Formula, Space group, Case, Theory, Remark, Result
TiN, #225, "cleavage along a (100) plane doped with Cl at N sites, areal density of Cl 2.79 per nm² (1 every 4 planar primitive cells), neutral cell, future cleavage plane between layers 2.12 Å apart with Ti and N outermost on each face, Cl sheet in the bulk before fracture", r²SCAN, -, q_Bader(Cl) -0.88 e; d_min(Cl-Ti) 2.322 Å; dilation normal to the plane of the sheet 0.18 Å
"HfO2(-111) (monoclinic, hydroxylated, 2.3 terminal OH + 2.3 bridging OH + 2.3 H2O per nm²)", -, "N atom (bonded to 2 C, and to Hf of the surface) of intact adsorbed pyridine, coverage 0.76 × 10¹⁴ cm⁻²", PBEsol ΔSCF on r2SCAN+rVV10 geometries, "its lab check passed, but had no case like this", "N 1s core ionization energy (relative to the vacuum level of the surface with no adsorbate, calibrated using one experimental peak) 404.96 eV"
amorphous indium-zinc oxide (2:1 In:Zn), -, "In atom (bonded to 5 O; 2.60 Å from the defect) at two interstitial H from a split H2 (charge 0; as one H on metal and a hydroxyl; the metals nearest to either H are Zn at 1.6 Å, Zn at 1.7 Å, In at 2.6 Å, Zn at 2.6 Å and In at 2.6 Å)", HSE06 on r2SCAN geometries, "such values missed their lab check, which had only other elements; a learned potential made the glass", ¹¹⁵In C_Q 401 MHz
(10-10) surface of AlN with one NH2 group bonded to each outermost aluminum and one hydrogen atom to each outermost nitrogen, -, "band of the antisymmetric Al-N stretch of NH bonded to three Al (9 modes per cell), 0.9 nm² surface cell", r2SCAN+rVV10, not checked against measurements, IIR per cell (E ⊥ surface) 2.8 km/mol
surface reaction Cu(CH3NC(CH3)NCH2)_ads → Cu_ads + CH3NC(CH3)NCH2_ads on Cu(111), -, -, harmonic transition-state theory on r2SCAN+rVV10//rev-vdW-DF2, the same calculation in rev-vdW-DF2 missed its lab check on barriers, "log10(kf/s⁻¹) at 200 °C 8.8; log10(kf/s⁻¹) at 300 °C 9.4; log10(kf/s⁻¹) at 400 °C 9.8; log10 of the site-normalized backward rate constant in s⁻¹ at unit coverages, 300 °C 10.6"
amorphous InGaZnO_x (In/Ga/Zn molar ratio 2/3/1), -, "O atom (neighbours Ga at 1.94 Å (which has 3 O), Zn at 1.99 Å (4 O), In at 2.12 Å (5 O), In at 2.38 Å (4 O); 2.15 Å from the defect) at an O vacancy holding one H (charge -1; as H on metal; the missing O was bonded to 2 In and 1 Ga; nearest metals In at 1.6 Å, Ga at 2.4 Å, In at 2.4 Å, Ga at 2.8 Å and Zn at 3.1 Å)", HSE06 on r2SCAN geometries, "such values missed their lab check; a learned potential made the glass; metals trap two of the electrons, and in HSE06 such forms are almost never as stable as charge +1", ¹⁷O quadrupole coupling constant (C_Q) -2.69 MHz; quadrupole asymmetry parameter η 0.27
Ga3AlP4, #215, "interstitial Mn atom, alloy with an ordered atomic arrangement", HSE06, a lower state may be missing; this method missed its lab check on levels, "ZPL energy for hole capture by the +1 charge state 1.32 eV; dFC (hole capture, initial charge state +1) 0.15 eV; mean phonon energy Eph for capture of a hole by the +1 charge state 33 meV; lower limit of the Huang-Rhys parameter for hole capture at q = +1 4.4; classical barrier for nonradiative hole capture in charge state +1 2.37 eV; Eem (radiative h⁺ capture, initial charge +1) 1.18 eV"
splitting of surface-bound TaI5 into adsorbed TaI4 and one iodine adatom on the aluminum-terminated (110) face of Al3Ta precovered with 17.2 hydrogen atoms per square nanometer, -, supercell area of 1.4 nm², optB88-vdW//rev-vdW-DF2, the same calculation in rev-vdW-DF2 missed its lab check on clean surfaces' barriers; the surface itself rearranges; it may split as it lands; the search may have missed a lower arrangement of the layer; may include a further rebuilding of the surface, activation barrier relative to the adsorbed reactant 0.04 eV
interstitially incorporated H in amorphous In–Ga–Sn–Zn–O (atomic ratio In:Ga:Sn:Zn = 2:1:1:2), -, -, r²SCAN, "a learned potential made the glass; not checked against measurements; the RPA puts such levels lower in energy; some of its traps are shallow in r2SCAN, and may ionise in a larger cell", "std. dev. of the charge-state transition level ε(+1/-1) over sites 0.20 eV; site-to-site variation (standard deviation) of the +1/-1 level, after any energetically favorable hop at each charge 0.22 eV"
the reaction HCHO* → HCO* + H* on Ru(0001) precovered with 2.9 tmm per nm², -, "1.02 nm² cell, tmm: trimethylenemethane", RPBE//rev-vdW-DF2, not checked against measurements; an adsorbed state may be short-lived, reaction energy with each species adsorbed separately -0.21 eV
Y diffusion along the Σ11 (113)[1-10] symmetric tilt grain boundary in fcc Ir, -, -, r²SCAN, this method missed its lab check, "Em of the Y–vacancy complex on Ir sites, ∥ [1-10] 3.57 eV; Em of the Y–vacancy complex on Ir sites, ∥ [33-2] 4.22 eV"
Si-terminated HfSi(210) (lattice constants b < c < a) with adsorbed SiFI2, -, -, rev-vdW-DF2, -, "d_min(Si–Hf), adsorbate Si to surface Hf 2.64 Å; d_min(I–Hf), adsorbate I to surface Hf 2.94 Å; d(F–Si) in the adsorbate 1.62 Å; maximum Si–I bond distance in the adsorbate 2.75 Å"
amorphous gallium-zinc oxide (1:2 Ga:Zn), -, "Zn atom (bonded to 4 O at 1.92 to 2.09 Å), defect-free, melt-quenched sample 6", LAK on r2SCAN geometries, such values missed their lab check; a learned potential made the glass, ⁶⁷Zn quadrupolar coupling constant C_Q 35.6 MHz
an adlayer of CO on Rh(100), -, 1.16 nm² cell, rev-vdW-DF2, -, Φ at 0.9 adsorbates per nm² 5.63 eV; mean Bader charge per adsorbate at 0.9 per nm² -0.25 e; Φ at 3.4 adsorbates per nm² 6.26 eV; mean Bader charge per adsorbate at 3.4 per nm² -0.22 e; Φ at 5.2 adsorbates per nm² 6.55 eV; mean Bader charge per adsorbate at 5.2 per nm² -0.20 e
[Co(C5H7NO4)(H2O)3] in aqueous solution, -, "octahedral, quartet, ligand bound by 1 amine N and 2 carboxyl O; ligand, in any protonation state: L-glutamate", B3LYP-D4/C-PCM with no outer waters, -, r(O–H) for the most positive H 0.971 Å; ZPE 533.2 kJ/mol; coordination number of cobalt 6
c-BN, -, "Cr on the B site, overall spin moment 3 μB when the defect charge is 0, 4 μB when it is -1", r²SCAN, such values missed their lab check, 0 K emission peak width (FWHM) for capture of a VBM hole by the -1 charge state 0.51 eV
gas-phase reaction LaCp2(OH) → LaCp2 + OH, -, -, a collision-limit estimate on CCSD(T)//PBE0-D3(BJ), not checked against measurements; a large T1 diagnostic, upper bound on log10(k∞/s⁻¹) at 200 °C -40.0; upper bound on log10(k∞/s⁻¹) at 300 °C -29.9; upper bound on log10(k∞/s⁻¹) at 400 °C -22.9
HfO2 (polar orthorhombic Pca2₁) doped with Ho on 6.25% of the cation sublattice and charge-balanced by vacancies on 1.56% of O sites, -, "cell relaxed to zero stress, single Hf30Ho2O63 SQS, all units switched together through Pbcm, oxygen penetrating the cation planes", GGA-PBEsol, not checked against measurements, "ferroelectric switching barrier 164.4 meV per formula unit; energy difference between the reversed and initial states at fixed dopant positions 2.9 meV per formula unit; spontaneous polarisation along c, taken as half the switched charge 67.0 μC/cm²"
second intermediate in the aqueous cleavage of the Ge-Ge bond of GeH(GeH3)(OH)-GeH3 (a cluster model of germanium) by F⁻ with NH4⁺, -, "3 further explicit waters, etchant at 1 mol/L, its parts already together, direct path with no adduct; at this point: with the bond broken and a new group on the center", ωB97M-V/SMD//B3LYP-D4, -, charge of the central Ge in Knizia's intrinsic atomic orbital scheme 1.07 e; leaving Ge atom charge (IAO) -0.39 e; Wiberg bond index (WBI) for the new Ge-F bond 0.50
interstitial Mo in amorphous ZrSiO4, -, "q = 0, mean over supercells", DD-PBE0 on r2SCAN geometries, not checked against measurements; a learned potential made the glass; charge or spin leaves the guest in some cells; an electronic state is unsure, barrier to diffuse 10 Å from its lowest-energy site 2.22 eV
the reaction Ru(EtCp)2(g) + Al(C2H5)3(g) → RuAl(s) + 7/2 CH3CCH(g) + 19/4 C2H4(g), -, -, ωB97M-V with measured sublimation enthalpies and rev-vdW-DF2's formation energy of the solid, this method missed its lab check, reaction enthalpy ΔH at T = 298 K 7.74 eV
amorphous In-Ga-Zn oxide (In:Ga:Zn = 3:2:1), -, "O atom (neighbours Ga at 1.80 Å (which has 4 O), In at 2.15 Å (6 O), In at 2.22 Å (6 O); 2.6 Å from the defect) at an O vacancy (charge 0; the missing O was bonded to 1 In, 2 Ga and 1 Zn; nearest metals Ga at 1.8 Å, In at 1.8 Å, Zn at 2.5 Å, Ga at 2.5 Å and Ga at 3.5 Å)", HSE06 on r2SCAN geometries, such values missed their lab check; a learned potential made the glass, ¹⁷O quadrupole coupling constant (C_Q) 5.63 MHz; quadrupole asymmetry parameter η 0.82
low-cristobalite SiO2(101) with 4.9 NH2 per square nanometre, -, "etch step (*O)3SiF + HCl(g) → (*O)2SiClF + *OH (HCl breaking the Si-O back bond), cell area 1.63 nm²", transition-state theory on rev-vdW-DF2//r2SCAN+rVV10, "r2SCAN+rVV10 missed its lab check on barriers; the surface is metastable, as it has a lower form", "log₁₀[r(1 Torr, 25 °C)/s⁻¹] for reaction from the gas phase (r per free site) -16.4; log₁₀[r(1 Torr, 250 °C)/s⁻¹] for reaction from the gas phase (r per free site) -8.4; log₁₀[r(1 Torr, 600 °C)/s⁻¹] for reaction from the gas phase (r per free site) -4.1"
NbSi2, #180, "Sn diffusing by the vacancy mechanism, substituting for Si, as a complex with a vacant Si site", optB86b-vdW on r2SCAN geometries, not checked against measurements, impurity–vacancy binding energy (positive if attractive) 0.40 eV
amorphous La2Si2O7, -, "reaction Si-O + NH3 → Si-NH2 + H-O of one molecule with one Si-O bond, at one 1.61 Å bond picked as typical, with the attacked Si bonded to 4 O, and the leaving O to 1 Si and 2 La at angles of 95° and 139° to the bond", transition-state theory on r2SCAN+rVV10, "not checked against measurements; a learned potential made the glass; other bonds change too; the search is unsure in glasses with a metal; includes the molecule's move from another atom, where it may react more easily; the attacked bond doesn't fully break; no tunnelling or back reaction", "log10(k/s⁻¹) at 400 °C, with the molecule already next to the bond -1.6; log10(k/s⁻¹) at 900 °C, with the molecule already next to the bond 4.8"
gas-phase protolysis Ti(N(CH3)2)3Cp + CH3OH → Ti(N(CH3)2)2(CH3O)Cp + HN(CH3)2, -, -, ωB97X-D3(BJ), -, entropy change from separated reactants to the transition state on the singlet potential energy surface at 298 K and 1 bar -204.9 J/(mol K); zero-point energy of the singlet transition state relative to the separated reactants 0.9 kJ/mol
bare (111)-oriented nickel surface, -, "ordered monolayer of the thiol C12H23F3S (R-SH → RS* + ½ H2, R = 12,12,12-trifluorododecyl), 3.85 molecules/nm², 1 per cell", optB88-vdW on rev-vdW-DF2 geometries, this kind of calculation missed its lab check; such changes were mostly too negative; noisy by about 0.05 eV, work function shift relative to the uncoated surface 0.03 eV
wurtzite GaN, P63mc, "Be on Ga's site next to a vacancy of N, charge +2, Cs symmetry, local vibrational mode: the 3rd highest of 5, in a phonon gap", PBEsol at r2SCAN's lattice, "its lab check passed, but had no case like this", harmonic wavenumber 453 1/cm
Mg_Ga near the Al2O3/GaN(0001) interface, -, "distance from interface 1 0.6 Å, within GaN, (0001) Ga-face in contact with Al2O3", TASK, one site in one model; shallow levels aren't counted, thermodynamically stable charge state for all Fermi levels in the GaN gap -1 e
SiO2 on strained Si0.75Ge0.25(001) lattice-matched in plane to Si, -, "Si atom (bonded to 1 H at 1.48 Å, 2 O at 1.63 to 1.64 Å and 1 Si at 2.36 Å; bonded to the added H; 0.1 Å into the Si0.75Ge0.25 from the interface) at interstitial H (charge 0; spin moment 1 μB; 0.9 Å into the amorphous SiO2 from the interface) in a stack", r2SCAN ΔSCF on HSE06 geometries, atoms' shifts narrowly missed their lab check; one small model of the interface; the alloy is an ordered stand-in; the mean of any spin-split line; the frozen core made Si's shifts 12% too large in test molecules, Si 2p XPS chemical shift relative to the average binding energy inside defect-free Si0.75Ge0.25 2.09 eV
HfSiO4, I41/amd, "vanadium (V, which isn't a vacancy) on Hf's site, net spin 0 μB at charge +1 and 1 μB at charge 0", HSE06 + one-dimensional multiphonon theory, "such values missed their lab check badly, and real capture can be far faster", "σp (direct multiphonon, 300 K, q = 0) 1e-16 cm²; σp (direct multiphonon, 150 K, q = 0) 1.3e-16 cm²; σp (direct multiphonon, 450 K, q = 0) 9.4e-17 cm²; direct multiphonon hole capture coefficient at 300 K for the defect in charge state 0 6.3e-10 cm³/s; Ea of the hole-capture cross-section σp(T) around 300 K (initial charge state q = 0) -0.01 eV"
amorphous InGaZnO_x (In/Ga/Zn molar ratio 1/1/2), -, "O atom (bonded to 4 Zn; 3.77 Å from the defect) at an O vacancy holding one H (charge -1; as H on metal; the missing O was bonded to 2 In and 2 Zn; nearest metals Zn at 1.9 Å, In at 2.1 Å, Zn at 2.7 Å, In at 3.0 Å and Ga at 3.2 Å)", HSE06 on r2SCAN geometries, "such values missed their lab check; a learned potential made the glass; metals trap two of the electrons, and in HSE06 such forms are almost never as stable as charge +1", ¹⁷O quadrupole coupling constant (C_Q) -1.82 MHz